Calculated properties

Task: estimate the ωB97M-V//r2SCAN+rVV10 result for the etch step (*Si)SiCl3 + HCl(g) → *SiH + SiCl4(g) (HCl breaking the last Si-Si back bond; once the site has reacted with 2 HCl) on Cl-terminated Si(111) with one Cl per top-layer Si atom (A = 1.15 nm² per surface cell) (remark: not checked against measurements; includes the strain of a crowded layer).
Answer: E_ads before reaction (negative = bound) -0.16 eV and reaction energy ΔE = E(separated products) − E(separated reactants) -2.64 eV